First-principles data

## glassy InGaZnO4, O atom (bonded to 1 In, 1 Ga and 2 Zn; 3.19 Å from the defect) at interstitial H (charge -1; as a hydroxyl; nearest metals Ga at 2.4 Å, Ga at 2.5 Å, Zn at 2.8 Å, Ga at 2.9 Å and Ga at 3.1 Å)
r²SCAN results
remark: such values missed their lab check; a learned potential made the glass; metals trap two of the electrons, and in HSE06 such forms are almost never as stable as charge +1
¹⁷O quadrupolar coupling constant C_Q: 2.79 MHz
electric field gradient asymmetry parameter: 0.28